| Compound | Space group | Case | Functional | Remark | Result |
|---|---|---|---|---|---|
| OH⁻-mediated Si–Ge bond scission in the SiGe model cluster SiF$_3$-Ge(GeH$_3$)$_3$ in water | - | 1 M etchant, 3 more waters treated explicitly, associative channel | ωB97M-V/SMD//B3LYP-D4 | this method missed its lab check; in ωB97M-V/SMD it lies below a neighboring minimum, so is no barrier from that side | Gibbs free energy of TS5 (H transfer) relative to the separated reactants at 25 °C -51.1 kJ/mol |
| wurtzite ZnO | P63mc | Ag on Zn's site next to Li on Zn's site, charge -1, spin 1/2, about Cs symmetry, nucleus: O with 3 Zn at 1.93 to 1.97 Å and 1 Ag at 2.09 Å, 2.09 Å from the atom with the most spin | HSE06 hybrid DFT | - | ¹⁷O A-tensor eigenvalue of smallest magnitude 1.87 MHz; ¹⁷O principal hyperfine coupling constant (middle by magnitude) 2.37 MHz; ¹⁷O principal hyperfine coupling constant (largest in magnitude) -48.5 MHz; core spin-polarisation contribution to A$_{iso}$(¹⁷O) 13.9 MHz |
| In-Ga-Zn oxide (amorphous, 1:2:1 metal atomic ratio) | - | In atom (bonded to 5 O; 3.00 Å from the defect) at interstitial H (charge +1; as a hydroxyl; nearest metals Ga at 2.3 Å, Ga at 2.6 Å, In at 2.7 Å, Ga at 2.8 Å and In at 3.0 Å) | LAK on r²SCAN geometries | such values missed their lab check, which had only other elements; a learned potential made the glass | indium-115 quadrupolar coupling C_Q 367 MHz |
| zinc-blende ZnSe | F-43m | N on Se's site, charge -1 | DFT (PBEsol) | - | shortest N–Zn distance around N (×4) 1.96 Å; N–Zn bond-stretching force constant (4 nearest Zn neighbours) 7.2 eV/Å² |
| amorphous InGaZnO$_4$ with an amorphous Al$_2$O$_3$ overlayer | - | In atom (bonded to 5 O at 2.07 to 2.37 Å and 1 N at 2.29 Å; bonded to the added N; 0.5 Å into the amorphous Al2O3 from the interface) at an O vacancy with added N (charge +5; 1.8 Å into the amorphous Al2O3 from the interface) in a stack | HSE06 ΔSCF | atoms' shifts narrowly missed their lab check; one small model of the interface; includes a wider rearrangement of the stack; an unsure alignment; atoms move off their sites; the band offset between the layers probably has the wrong sign | E$_B$ − ⟨E$_B$⟩ for In 3d (average taken inside the amorphous InGaZnO$_4$ without the defect) 1.39 eV |
| one Y atom on free-standing monolayer 1H-MoSe2 with two neighbouring empty Se columns | - | - | r²SCAN+rVV10 | this method missed its lab check | depth of the deepest binding site below the free-atom energy (positive if bound) 6.30 eV; energy change on moving one Y atom from the bulk to its most stable site -1.96 eV; ΔE$_{min}$ (ref. adatom on pristine sheet) -4.14 eV |
| 2H-WSe$_2$ | P6$_3$/mmc | H interstitial ($\mathrm{H_{i}}$), overall spin moment 0 μB when the defect charge is +1, 1 μB when it is 0 | DD-r²SCAN + one-dimensional multiphonon theory with HSE06 coupling | from an extrapolated curve; near or past the s-wave limit, so it only shows fast capture; such values missed their lab check badly, and real capture can be far faster | direct nonradiative multiphonon electron capture cross section at T = 300 K, initial charge state +1 3.3e-13 cm² |
| Al-As bond breaking by HCl(aq) in AlAs modeled as an AlCl2(H2O)-AsH2 cluster | - | 3 further explicit waters, etchant at 1 mol/L, its parts already together, a path on which the metal first binds the new group | LC-ωPBE-D3(BJ)/SMD//B3LYP-D4 | this method missed its lab check; includes the metal's uptake of water; the metal may hold too few waters | reactant-complex free energy at 25 °C, referenced to the free reactants 0.2 kJ/mol; ΔG(TS1) vs. separated reactants (H transfer, 25 °C) 12.7 kJ/mol; ΔG(INT1) relative to the separated reactants, bond intact and no new ligand but water on the metal, 25 °C -87.8 kJ/mol; ΔG of TS2 vs. separated reactants (Al–Cl formation, 25 °C) -40.4 kJ/mol; Gibbs free energy of the second intermediate (bond intact, new non-water ligand on the metal) relative to the separated reactants at 25 °C -71.9 kJ/mol; Gibbs energy ΔG of the post-reactive complex relative to the reactants at infinite separation (25 °C) -87.9 kJ/mol |